vacancy-compensated Sc-doped Pca2₁ ZrO2, Sc on 6.25% of cation sites and vacancies on 1.56% of O sites ((001) film at -2% biaxial strain, one quasi-random Zr30Sc2O63 cell, uniform polarization reversal with the polar and spacer layers swapping roles) was studied in r²SCAN+rVV10 (remark: not checked against measurements), where its ferroelectric switching energy barrier equals 39.3 meV per formula unit, its end-point energy difference of the switching path (final minus initial) at fixed dopant arrangement equals 17.6 meV per formula unit and its switched charge density along c divided by two (Ps) equals 55.1 μC/cm².

Within DFT (LDA), wurtzite-type Al0.67Sc0.33N with gallium substituted on 8.33% of the cation sites (stress-free, one quasi-random Al28Sc16Ga4N48 cell, lowest unconstrained path found for polarization reversal in 48 formula units) (remark: not checked against measurements) is found to have a ferroelectric switching energy barrier of 62.5 meV per formula unit.

Within DFT (r2SCAN), polar orthorhombic (Pca21) Hf0.5Zr0.5O2 with Sc on 3.12% of the cation sites and Ta on 3.12% of the cation sites (stress-free, one quasi-random Hf15Zr15ScTaO64 cell, uniform polarization reversal with oxygen crossing the cation planes, through Pbcm) (remark: not checked against measurements) is found to have a ferroelectric switching energy barrier of 161.7 meV per formula unit, an end-point energy difference of the switching path (final minus initial) at fixed dopant arrangement of 0.3 meV per formula unit and a switched charge density along c divided by two (Ps) of 68.9 μC/cm².

Within DFT (LDA), wurtzite-type ZnO with magnesium substituted on 66.7% of the cation sites ((0001) film at -1% biaxial strain, one quasi-random Mg32Zn16O48 cell, uniform polarization reversal through the layered hexagonal structure) (remark: not checked against measurements) is found to have a ferroelectric switching energy barrier of 199.8 meV per formula unit and an end-point energy difference of the switching path (final minus initial) at fixed dopant arrangement of -0.3 meV per formula unit.

wurtzite GaN with Nd on 16.7% of the cation sites (stress-free, one quasi-random Ga40Nd8N48 cell, lowest unconstrained path found for polarization reversal in 48 formula units) was studied in DFT (r2SCAN) (remark: not checked against measurements), where its ferroelectric switching energy barrier equals 76.1 meV per formula unit.

vacancy-compensated Ba-doped Pca2₁ HfO2, Ba on 3.12% of cation sites and vacancies on 1.56% of O sites ((001) film at -2% biaxial strain, one quasi-random Hf31BaO63 cell, uniform polarization reversal through the tetragonal structure) was studied in r²SCAN+rVV10 (remark: not checked against measurements; the tetragonal structure is distorted), where its ferroelectric switching energy barrier equals 101.9 meV per formula unit, its end-point energy difference of the switching path (final minus initial) at fixed dopant arrangement equals 63.2 meV per formula unit and its switched charge density along c divided by two (Ps) equals 53.8 μC/cm².

Ge-substituted Pca2₁ ZrO2, 6.25% of cation sites ((111) film at +2% biaxial strain, one quasi-random Zr30Ge2O64 cell, uniform polarization reversal with the polar and spacer layers swapping roles) was studied in DFT (PBEsol) (remark: not checked against measurements; the polar phase is strongly distorted), where its ferroelectric switching energy barrier equals 8.7 meV per formula unit, its end-point energy difference of the switching path (final minus initial) at fixed dopant arrangement equals 0.0 meV per formula unit and its switched charge density along c divided by two (Ps) equals 37.2 μC/cm².

wurtzite-type ZnO with magnesium substituted on 33.3% of the cation sites ((0001) film at -3% biaxial strain, one quasi-random Zn32Mg16O48 cell, uniform polarization reversal through the layered hexagonal structure) was studied in r²SCAN+rVV10 (remark: not checked against measurements), where its ferroelectric switching energy barrier equals 362.6 meV per formula unit and its end-point energy difference of the switching path (final minus initial) at fixed dopant arrangement equals -0.1 meV per formula unit.

Pca21-phase HfO2 with tin on 6.25% of its cation sites and charge-uncompensated vacancies on 3.12% of its O sites (stress-free, one quasi-random Hf30Sn2O62 cell, uniform polarization reversal through the tetragonal structure) was studied in r²SCAN+rVV10 (remark: not checked against measurements; the tetragonal structure is distorted), where its ferroelectric switching energy barrier equals 80.7 meV per formula unit, its end-point energy difference of the switching path (final minus initial) at fixed dopant arrangement equals 59.3 meV per formula unit and its switched charge density along c divided by two (Ps) equals 45.7 μC/cm².

wurtzite AlN with Ca on 12.5% of the cation sites and Ge on 12.5% of the cation sites (stress-free, one quasi-random Al36Ca6Ge6N48 cell, uniform polarization reversal through the layered hexagonal structure) was studied in r²SCAN+rVV10 (remark: not checked against measurements), where its ferroelectric switching energy barrier equals 270.9 meV per formula unit, its end-point energy difference of the switching path (final minus initial) at fixed dopant arrangement equals -7.8 meV per formula unit and its switched charge density along c divided by two (Ps) equals 128.3 μC/cm².

Within DFT (PBEsol), Ti-substituted Pca2₁ ZrO2, 6.25% of cation sites ((001) film at +1% biaxial strain, one quasi-random Zr30Ti2O64 cell, uniform polarization reversal with the polar and spacer layers swapping roles) (remark: not checked against measurements) is found to have a ferroelectric switching energy barrier of 14.9 meV per formula unit, an end-point energy difference of the switching path (final minus initial) at fixed dopant arrangement of 0.0 meV per formula unit and a switched charge density along c divided by two (Ps) of 48.0 μC/cm².

wurtzite-type AlN with gadolinium substituted on 33.3% of the cation sites ((0001) film at +3% biaxial strain, one quasi-random Al32Gd16N48 cell, lowest unconstrained path found for polarization reversal in 48 formula units) was studied in HSE06 on r²SCAN+rVV10 geometries (remark: not checked against measurements), where its ferroelectric switching energy barrier equals 25.2 meV per formula unit.

polar orthorhombic (Pca21) HfO2 with Y on 6.25% of the cation sites, compensating vacancies on 1.56% of the O sites and uncompensated vacancies on 3.12% of the O sites (stress-free, one quasi-random Hf30Y2O61 cell, uniform polarization reversal through the tetragonal structure) was studied in r²SCAN+rVV10 (remark: not checked against measurements; an electronic state is unsure), where its ferroelectric switching energy barrier equals 73.2 meV per formula unit, its end-point energy difference of the switching path (final minus initial) at fixed dopant arrangement equals 28.8 meV per formula unit and its switched charge density along c divided by two (Ps) equals 49.9 μC/cm².

Within DFT (PBEsol), vacancy-compensated In-doped Pca2₁ Hf0.5Zr0.5O2, In on 18.8% of cation sites and vacancies on 4.69% of O sites (stress-free, one quasi-random Hf13Zr13In6O61 cell, lowest unconstrained path found for polarization reversal in 32 formula units) (remark: not checked against measurements; the polar phase is strongly distorted; a more distorted form of the stress-free polar phase is lower; its saddle is one of uniform reversal) is found to have a ferroelectric switching energy barrier of 34.7 meV per formula unit.

wz-GaN with Ge and compensating vacancies on 6.25% and 2.08% of the cation lattice sites, respectively (stress-free, one quasi-random Ga44Ge3N48 cell, lowest unconstrained path found for polarization reversal in 48 formula units) was studied in HSE06 on r²SCAN+rVV10 geometries (remark: not checked against measurements), where its ferroelectric switching energy barrier equals 91.8 meV per formula unit.

polar orthorhombic (Pca21) ZrO2 with Ca on 3.12% of the cation sites and compensating vacancies on 1.56% of the O sites ((001) film at +1% biaxial strain, one quasi-random Zr31CaO63 cell, lowest unconstrained path found for polarization reversal in 32 formula units) was studied in DFT (PBEsol) (remark: not checked against measurements), where its ferroelectric switching energy barrier equals 19.2 meV per formula unit.

O-deficient orthorhombic Pca2_1 ZrO2 with uncompensated vacancies on 3.12% of the O sites (stress-free, Zr32O62 cell, uniform polarization reversal through the tetragonal structure) was studied in DFT (LDA) (remark: not checked against measurements), where its ferroelectric switching energy barrier equals 42.2 meV per formula unit, its end-point energy difference of the switching path (final minus initial) at fixed dopant arrangement equals 0.3 meV per formula unit and its switched charge density along c divided by two (Ps) equals 58.9 μC/cm².

Within HSE06 on r²SCAN+rVV10 geometries, vacancy-compensated Ba-doped Pca2₁ HfO2, Ba on 3.12% of cation sites and vacancies on 1.56% of O sites (stress-free, one quasi-random Hf31BaO63 cell, uniform polarization reversal through the tetragonal structure) (remark: not checked against measurements) is found to have a ferroelectric switching energy barrier of 75.1 meV per formula unit.

polar orthorhombic HfO2 whose cation sites are 3.12% La and 3.12% Gd, with 1.56% of the O sites vacant to compensate (stress-free, one quasi-random Hf30LaGdO63 cell, lowest unconstrained path found for polarization reversal in 32 formula units) was studied in HSE06 on r²SCAN+rVV10 geometries (remark: not checked against measurements), where its ferroelectric switching energy barrier equals 56.2 meV per formula unit.

Within DFT (PBEsol), wurtzite-type AlN with erbium substituted on 4.17% of the cation sites (stress-free, one quasi-random Al46Er2N48 cell, uniform polarization reversal through the layered hexagonal structure) (remark: not checked against measurements) is found to have a ferroelectric switching energy barrier of 188.5 meV per formula unit, an end-point energy difference of the switching path (final minus initial) at fixed dopant arrangement of 0.0 meV per formula unit and a switched charge density along c divided by two (Ps) of 130.6 μC/cm².

wurtzite-type Al0.67Sc0.33N with lutetium substituted on 2.08% of the cation sites (stress-free, one quasi-random Al31Sc16LuN48 cell, uniform polarization reversal through the layered hexagonal structure) was studied in HSE06 on r²SCAN+rVV10 geometries (remark: not checked against measurements), where its ferroelectric switching energy barrier equals 79.7 meV per formula unit.

wurtzite-type GaN with scandium substituted on 41.7% of the cation sites ((0001) film at +2% biaxial strain, one quasi-random Ga28Sc20N48 cell, uniform polarization reversal through the layered hexagonal structure) was studied in DFT (PBEsol) (remark: not checked against measurements), where its ferroelectric switching energy barrier equals 142.0 meV per formula unit and its end-point energy difference of the switching path (final minus initial) at fixed dopant arrangement equals -1.3 meV per formula unit.

Within DFT (r2SCAN), V,N-codoped polar orthorhombic HfO2 (Pca2₁) with V on 6.25% of cation sites and N on 3.12% of anion sites (stress-free, one quasi-random Hf30V2O62N2 cell, lowest unconstrained path found for polarization reversal in 32 formula units) (remark: not checked against measurements; the saddle is unconfirmed) is found to have a ferroelectric switching energy barrier of 39.5 meV per formula unit.

Within DFT (LDA), polar orthorhombic (Pca21) Hf0.5Zr0.5O2 with Al on 6.25% of the cation sites and Ta on 6.25% of the cation sites (stress-free, one quasi-random Hf14Zr14Al2Ta2O64 cell, uniform polarization reversal with oxygen crossing the cation planes, through Pbcm) (remark: not checked against measurements) is found to have a ferroelectric switching energy barrier of 139.2 meV per formula unit, an end-point energy difference of the switching path (final minus initial) at fixed dopant arrangement of 3.3 meV per formula unit and a switched charge density along c divided by two (Ps) of 72.3 μC/cm².